Q: What does RPBE on rescaled r2SCAN geometries give for a freestanding nanowire (growth direction [110], diameter 0.94 nm) of NiAl (#221) (24 atoms per unit cell, composition Al₁₂Ni₁₂, T = 300 K, transport along the wire axis) (remark: not checked against measurements)?
A: The ballistic conductance (Fermi level shifted by -0.2 eV) is 7.27 G₀, the ballistic conductance (Fermi level shifted by -0.1 eV) is 7.66 G₀, the ballistic conductance (Fermi level shifted by +0.1 eV) is 9.90 G₀ and the ballistic conductance (Fermi level shifted by +0.2 eV) is 8.92 G₀.

Q: What does RPBE ΔSCF on r2SCAN+rVV10 geometries give for a Si atom (in C3H9Si; bonded to 3 C, and to O of the surface) of reacted SiMe3Cl (split into C3H9Si (on O) and Cl (on Mo)) on Mo(110), with half a layer of O in threefold hollows (2×1) (coverage 0.89 per nm²) (remark: not checked against measurements; other products may be lower)?
A: The core-level Si 2p3/2 binding-energy shift (relative to Si bonded to 3 C and Cl in gaseous SiMe3Cl, after adding the adsorbate-free surface's work function) is -1.04 eV.

Task: estimate the rev-vdW-DF2 result for Nb₃I₈ (#166) (remark: open d shells are described poorly without a U).
Answer: shortest I-Nb distance 2.754 Å and shortest Nb-Nb distance 2.987 Å

Task: estimate the HSE06-D3(BJ)//r2SCAN+rVV10 result for pyridine adsorbed on amorphous Ta₂O₅ surface with an OH density of 4.7 nm⁻² (lateral cell area: 1.27 nm²) (remark: not checked against measurements; one patch of a glass that a learned potential made; the slab has a lower form).
Answer: molecular adsorption energy (negative if bound) -1.55 eV

Task: estimate the DD-PBE0 result for H interstitial in amorphous In-Ga-O (In:Ga = 2:1) (EF − E_CBM = 0, Δμ = 0 with respect to ½H₂) (remark: a learned potential made the glass; not checked against measurements; some of its traps are shallow in r2SCAN, and may ionise in a larger cell).
Answer: standard deviation over sites of the formation energy (charge -1) 0.41 eV

Q: What does DFT-HSE06 give for interstitial C in beta-Si3N4 (P63/m) (in the lowest form on its migration path) (remark: not checked against measurements)?
A: The lowest principal value of the elastic dipole (positive if it expands the crystal) (charge -2, Fermi level at the valence band top) is -4.6 eV, the middle principal value of the elastic dipole (positive if it expands the crystal) (charge -2, Fermi level at the valence band top) is 23.2 eV and the highest principal value of the elastic dipole (positive if it expands the crystal) (charge -2, Fermi level at the valence band top) is 25.7 eV.

Task: estimate the r2SCAN with semicore states result for an O atom (bonded to 1 Ga and 3 Zn at 1.90 to 2.10 Å) in amorphous InGaZnO_x (In/Ga/Zn molar ratio 1/2/1) (non-defective cell, melt-quench realization 2) (remark: such values missed their lab check; a learned potential made the glass).
Answer: quadrupole coupling C_Q of ¹⁷O 2.27 MHz

Task: estimate the optB88-vdW//rev-vdW-DF2 result for the reaction Ru(C2H5)Cp(CO)2* → RuCp(CO)2* + C2H5* on Ru(0001) precovered with 10.1 O per nm² (simulation cell of 1.59 nm² in the surface plane) (remark: the same calculation in rev-vdW-DF2 missed its lab check on clean surfaces' barriers).
Answer: activation barrier from the adsorbed reactant 0.63 eV

Q: What does DFT-r2SCAN give for antisite Cu on the Al sublattice in Cu₂Al₃ (#164) (Al site with multiplicity 1 and Wyckoff letter a)?
A: The relaxation volume (180-site supercell) is -3.7 Å³, the distance from the defect atom to the nearest Cu atom is 2.51 Å and the Bader charge of the Cu defect atom is -0.16 e.

Task: estimate the DFT-r2SCAN result for Al₂O₃ (#167) (corundum prototype, shear system (011̄2)[011̄1̄], all other strains free to relax) (remark: on a k-mesh that may miss the band edges).
Answer: calculated band gap (at 17.5% shear strain) 5.61 eV, calculated band gap (at 21% shear strain) 5.21 eV, calculated band gap (at 24.5% shear strain) 4.83 eV and calculated band gap (at 28% shear strain) 4.63 eV

Task: estimate the CCSD(T)//ωB97X-D3(BJ) result for gaseous 1,4-C6H4(NH2)2 (name: 1,4-diaminobenzene).
Answer: vertical ionization energy 7.26 eV and adiabatic ionization energy 6.77 eV

Q: What does scalar-relativistic MP2 give for an isolated P⁰–Mo⁰ atom pair (lowest-lying state found, central collision (b = 0), energy in the centre-of-mass frame) (remark: not checked against measurements)?
A: The distance of closest approach (at 3000 eV) is 0.3584 Å.

Task: estimate the HSE06 on r2SCAN geometries result for a Zn atom (bonded to 3 O; to 4 O without the defect; 3.75 Å from the defect) at an O vacancy (charge 0; the missing O was bonded to 1 In, 1 Ga and 1 Zn; nearest metals Zn at 1.3 Å, Ga at 2.0 Å, In at 2.4 Å, Ga at 3.2 Å and Ga at 3.5 Å) in amorphous InGaZnO₄ generated with a cooling rate of 270 K/ps (remark: such values missed their lab check; a learned potential made the glass).
Answer: quadrupole coupling C_Q of ⁶⁷Zn 43.4 MHz

Task: estimate the PBE0-D3(BJ) result for the gas-phase reaction MoOCl4 + H2 → Mo(O)HCl3 + HCl (remark: not checked against measurements).
Answer: reaction enthalpy at 298 K 43.5 kJ/mol and reaction entropy at 298 K and 1 bar 42 J/(mol K)

Task: estimate the optB88-vdW//rev-vdW-DF2 result for H atom transfer from adsorbed (CH₃)₃CNH₂ to the Si-terminated (112) surface of tetragonal WSi₂, leaving (CH₃)₃CNH* (remark: not checked against measurements).
Answer: reaction energy (each species adsorbed separately) -0.52 eV

Q: What does r2SCAN ΔSCF on r2SCAN+rVV10 geometries give for a C atom (bonded to 3 C, and to Ru of the surface) of intact adsorbed Ru(EtCp)2 on clean RuAl(110) surface (coverage 1.00 × 10¹⁴ cm⁻²) (remark: not checked against measurements; partly dissociated, with a bond stretched by over 18%; at best metastable, as a reacted form is lower)?
A: The core-level C 1s binding-energy shift (relative to C bonded to 3 C and Ru in gaseous Ru(EtCp)2, after adding the adsorbate-free surface's work function) is -0.87 eV, the initial-state part of the C 1s shift (relative to C bonded to 3 C and Ru in gaseous Ru(EtCp)2, after adding the adsorbate-free surface's work function) is 1.64 eV and the final-state (screening) part of the C 1s shift (relative to C bonded to 3 C and Ru in gaseous Ru(EtCp)2, after adding the adsorbate-free surface's work function) is -2.51 eV.

Q: What does rev-vdW-DF2 give for atomic Co adsorbed on Si-terminated CoSi2(111) precovered with 2.7 Co per nm² (simulation cell of 1.12 nm² in the surface plane) (remark: this method missed its lab check on clean surfaces)?
A: The formation energy (against Co(s)) is 0.04 eV and the change in adsorption energy from the clean surface (positive if weaker) is 0.27 eV.

Task: estimate the r2SCAN+rVV10 result for rutile TiO2 ((110) film strained 25% of the way to the lattice of MoO2, space group Imma) (remark: not checked against measurements).
Answer: share of O in the valence band edge 0.95, share of Ti in the valence band edge 0.05 and share of Ti in the conduction band edge 0.96

Q: What does rev-vdW-DF2//r2SCAN+rVV10 give for N₂O on 1L h-BN, free-standing (non-dissociative adsorption, θ = 0.74 nm⁻²) (remark: not checked against measurements)?
A: The adsorption energy (negative if bound) is -0.15 eV.

Task: estimate the r2SCAN on HSE06 geometries result for a Ga-vacancy complex in diamond cubic Si (#227) (charge -1, spin 1, about C3v symmetry, nucleus: Si with 4 Si at 2.36 to 2.37 Å, 3.97 Å from the atom with the most spin, mean of 6 alike) (remark: the isotropic part lacks core polarization).
Answer: isotropic ²⁹Si hyperfine coupling a -13.0 MHz and axial ²⁹Si hyperfine coupling b (A∥ = a + 2b) -2.02 MHz

Q: What does ωB97M-V//ωB97X-D3(BJ) give for the gas-phase reaction ZrF₄ + HCOOH → Zr(HCOO)F₃ + HF?
A: The Eckart tunneling factor at the highest transition state (100 °C) is 1, the Eckart tunneling factor at the highest transition state (200 °C) is 1, the Eckart tunneling factor at the highest transition state (300 °C) is 1 and the Eckart tunneling factor at the highest transition state (400 °C) is 1.

Q: What does one-shot HSE06 on r2SCAN+rVV10 orbitals and geometries give for a free-standing (100) film of 6 cation layers cut from polar orthorhombic (Pca21) Hf0.5Zr0.5O2 (polar axis c, Hf and Zr in alternate planes, 1×2 cell, bare, doped with 1 Ge for Hf per 51 Å² cell, dopants in the middle layers) (remark: not checked against measurements; includes the doped film's leaving its phase)?
A: The solution energy (taking up rutile GeO2 and giving off monoclinic HfO2) is -0.011 eV per Ge.

Task: estimate the HSE06+D3(BJ) result for an O dangling bond (backed by two Al) near the interface of amorphous Al₂O₃ on monolayer MoS₂ (1.7 angstroms inside the Al₂O₃ (amorphous) from interface 1) (remark: one site in one model; shallow levels aren't counted).
Answer: stable charge with the Fermi level at the VBM of monolayer MoS2 0.00 e and stable charge with the Fermi level at the CBM of monolayer MoS2 -1 e

Q: What does scalar-relativistic MP2 give for an isolated H⁰–Xe⁰ atom pair (lowest state found, E(AB) − E(A) − E(B)) (remark: not checked against measurements)?
A: The interaction energy (2 Å apart) is 0.710 eV, the interaction energy (2.2 Å apart) is 0.417 eV, the interaction energy (2.4 Å apart) is 0.238 eV, the interaction energy (2.6 Å apart) is 0.129 eV and the interaction energy (2.8 Å apart) is 0.065 eV.

Task: estimate the HISS result for a vacant O site in m-ZrO₂ (O sublattice position coordinated by 3 Zr atoms, mean separation 2.09 Å, total spin magnetization 0 μB (charge state +2), 1 μB (charge state +1)) (remark: such values missed their lab check).
Answer: vertical emission energy if radiative (electron capture at charge +2) 0.65 eV and vertical photoionization energy (electron release from charge +1) 3.09 eV

Q: What does scalar-relativistic MP2 give for an isolated Nb⁰–Re⁰ atom pair (lowest state found, E(AB) − E(A) − E(B)) (remark: not checked against measurements; lacks spin-orbit coupling, which matters here; less sure, as one determinant describes the pair poorly; far from CCSD(T), as second order isn't enough)?
A: The interaction energy (1.4 Å apart) is 19.48 eV, the interaction energy (1.5 Å apart) is 6.864 eV and the interaction energy (2 Å apart) is -6.505 eV.

Task: estimate the B2GP-PLYP-D3(BJ)//ωB97X-D3(BJ) result for the gas-phase dissociative electron attachment e⁻ + Ta(NtBu)(NEt2)3 → Ta(NEt2)3⁻ + NtBu (remark: not checked against measurements; the double hybrid and the other functionals disagree; spin-contaminated; an electronic state is unsure).
Answer: thermochemical threshold energy at 0 K 7.07 eV

Task: estimate the HISS result for Zn replacing Si in sinoite (Si₂N₂O) (net spin moment: 2 μB for charge 0, 1 μB for charge -1, metastable defect configuration for charge -1) (remark: such values missed their lab check).
Answer: emission width at 0 K (electron capture at charge 0) 0.67 eV

Q: What does DFT-PBEsol give for wurtzite AlN with La on 8.33% of the cation sites ((0001) film at -1% biaxial strain, one quasi-random Al44La4N48 cell) (remark: not checked against measurements)?
A: The static permittivity perpendicular to c (at fixed strain) is 9.91 and the static permittivity along c (at fixed strain) is 11.91.

Task: estimate the DFT-r2SCAN result for Au substituting for W at the (112) coherent twin boundary in W (#229) (remark: not checked against measurements).
Answer: segregation energy (on the site nearest the fault plane, negative if bound) -0.496 eV and segregation energy (on the lowest site near the fault, negative if bound) -0.789 eV

Task: estimate the DFT-r2SCAN result for an extra Mo atom in amorphous GeO2 (charge 0, mean over cells' lowest sites) (remark: a learned potential made the glass).
Answer: Bader charge of Mo 2.30 e and net spin moment 2 μB

Q: What does DFT-r2SCAN give for Er-doped tetragonal (P42/nmc) ZrO₂ with Er on 12.5% of cation sites and compensating vacancies on 3.12% of O sites (no applied stress, one SQS realization with cell contents Zr₂₈Er₄O₆₂) (remark: the same calculation in r2SCAN+rVV10 missed its lab check)?
A: The mean static permittivity (at fixed strain) is 35.6, the lowest principal static permittivity (at fixed strain) is 28.7, the middle principal static permittivity (at fixed strain) is 36.6 and the highest principal static permittivity (at fixed strain) is 41.7.